Calculated properties

PBEsol predicts that orthorhombic tungsten tetraboride (space group Immm) has a lattice parameter along the a axis of 2.957 angstrom, a b lattice parameter of 4.952 angstrom, a unit-cell edge length c of 5.773 angstrom, a crystal density of 8.921 g/cm^3, an average nearest-neighbor distance ⟨dNN⟩ of 1.872 angstrom and a minimum distance from B to its nearest neighbors of 1.788 angstrom. Experiment gives WB4 (P63/mmc) a density of 10.158 g/cm³. PBE0@PBE gives tetragonal KLaSn2O6 (space group P4/mmm) (P = 7.5 GPa) a theoretical band gap of 4.43 eV.